First-principles data

- gaseous AlCl2(hfac), hfac: hexafluoroacetylacetonato: PBE0-D3(BJ) d_Al-Cl (central atom-ligand bond) 2.084 Å, d_Al-O (central atom-ligand bond) 1.824 Å, intrinsic atomic orbital charge on the central Al 1.17 e, net Bader charge on the Al center 2.49 e
- In-Ga-Zn oxide (amorphous, 2:1:1 metal atomic ratio), In atom (bonded to 5 O at 2.03 to 2.31 Å), undefected host, quenched structure no. 1: HSE06 on r²SCAN geometries (remark: such values missed their lab check, which had only other elements; a learned potential made the glass) C_Q(¹¹⁵In) -123 MHz
- organosilicate glass (SiCOH) with CH3/Si = 1/3 (Si₃₀C₁₀O₅₅H₃₀ model), reaction Si-O + HCl → Si-Cl + H-O of one molecule with one Si-O bond, for cleavage of one 1.62 Å bond selected for a low transition-state energy, where the attacked Si has 4 O neighbors and the departing O has 2 Si neighbors, with an Si–O–Si angle of 122°: transition-state theory on r²SCAN+rVV10 (remark: not checked against measurements; the glass is a bond-switching model; no tunnelling or back reaction) base-10 logarithm of the ZPE-inclusive rate prefactor in s⁻¹ at 900 °C 11.5
- the gas-phase dissociation Mo(PhEt)(CO)3 → Mo(CO)3 + PhEt, PhEt: ethylbenzene: PBE0-D3(BJ)//ωB97X-D3(BJ) (remark: not checked against measurements) energy required to break the bond at T = 0 K 2.69 eV
- perovskite SrTiO₃ with 1 Zn substituting for Ti and 1 O vacancy per 8 formula units, lowest-energy config. found, stress = 0, SG P1, pseudocubic a ≤ b ≤ c: PBEsol on r²SCAN+rVV10 geometries (remark: not checked against measurements; its symmetry isn't settled) mean Born effective charge Z*_aa of Sr 2.61 e, average Born dynamical charge of Sr along b 2.49 e, avg. Sr Born effective charge (BEC, cc component) 2.51 e, mean Born effective charge Z*_aa of Ti 6.53 e, average Born dynamical charge of Ti along b 6.72 e, avg. Ti Born effective charge (BEC, cc component) 6.76 e
- gas-phase reaction SiBr3CH3 → SiBr2CH2 + HBr: ωB97M-V//PBE0-D3(BJ) (remark: this method missed its lab check on main-group barriers) activation enthalpy ΔH‡ at 298 K, one step 333.1 kJ/mol
- dried amorphous SiO₂ surface with strained, exposed Si and a free OH density of 1.4 nm⁻², C atom (bonded to 3 H and Si; one of 3 alike) of intact adsorbed trimethyl(pyrrolidino)silane, coverage 0.69 × 10¹⁴ cm⁻²: HSE06 ΔSCF on r²SCAN+rVV10 geometries (remark: not checked against measurements; one small patch, and a learned potential made the glass; the surface is metastable, as it has a lower form) core-level C 1s binding-energy shift (relative to C bonded to 3 H and Si in gaseous SiMe3(NC4H8)) 0.89 eV
- amorphous Os2Al3, melt-quenched, atoms at rest: LDA + Kubo-Greenwood on PBEsol geometries (remark: the same calculation in r2SCAN missed its lab check on glasses; the true value may be far higher, owing to localization; a learned potential made the glass) ρ_res 289 uOhm cm
- second transition state in the aqueous cleavage of the B-O bond of B(OH)F-OSi(OH)3 (a cluster model of borosilicate glass) by OH⁻, 3 further explicit waters, etchant at 1 mol/L, associative path; at this point: B-O breaks: B3LYP-D4/C-PCM r(B–O_leaving) 2.285 Å, unsigned wavenumber of the imaginary mode 131 cm-1
- the Σ83 (735)[11-2] symmetric tilt grain boundary in rock-salt MgO: r²SCAN (remark: not checked against measurements) Griffith work of fracture to the crystal's plain, relaxed surfaces 3.96 J/m2, ideal work of cleavage of the bulk crystal on the GB planes 6.56 J/m2
- gas-phase dissociative ionization e⁻ + SeH(NHMe) → SeH⁺ + NHMe + 2 e⁻: r²SCAN-D4//ωB97X-D3(BJ) (remark: not checked against measurements) E_th (thermochemical, 0 K) 11.83 eV
- La-doped wurtzite AlN with La on 25% of cation sites, confined to alternate (0001) planes, fully relaxed Al₃₆La₁₂N₄₈ supercell: r²SCAN+rVV10 ECN of Al 3.8, average length of bonds to Al 1.934 Å, ECN of La 3.9, average length of bonds to La 2.297 Å, ECN of N 3.3, average length of bonds to N 1.958 Å
- the gas-phase reaction InMe2(dmp) + HF → InMe2F + NMe2Pr, dmp: 3-dimethylaminopropyl: PBE0-D3(BJ) (remark: not checked against measurements; the barrier from the reactants' complex may be much higher) single-step enthalpy of the transition state relative to separated reactants at 298 K 15.7 kJ/mol, entropy of the transition state relative to the separated reactants at 298 K and 1 bar, single step -146 J/(mol K)
- gas-phase reaction MoOBr4 → MoOBr3 + Br: rev-vdW-DF2//PBE0-D3(BJ) (remark: not checked against measurements) enthalpy of reaction at 298 K 178.6 kJ/mol
- freestanding (111)-oriented HfO₂ thin film 5 cation layers thick, cut from the ferroelectric orthorhombic Pca2_1 phase, P ∥ c, 2 × (O → 2 F) per face, 45 Å² cell: one-shot HSE06 on r²SCAN+rVV10 orbitals and geometries (remark: this method missed its lab check; it may have no barrier to the lower form; only metastable; the k-mesh can miss a band edge) ionization energy from the bulk VBM at the positive polar surface 8.99 eV, ionization energy (IE) from the bulk VBM at the face with negative polarization charge 10.64 eV
- otherwise H-terminated Si(001)-(2×1), reaction SiH2Cl2(g) → SiH2Cl* + Cl* (dissociative adsorption) at the two atoms of one dimer (bare Si and bare Si), A = 2.36 nm² per surface cell: transition-state theory on rev-vdW-DF2//r²SCAN+rVV10 (remark: r2SCAN+rVV10 missed its lab check on barriers) log10(k/s⁻¹) from the adsorbed state at 800 °C 11.5, log10(k/s⁻¹) from the adsorbed state at 1000 °C 11.5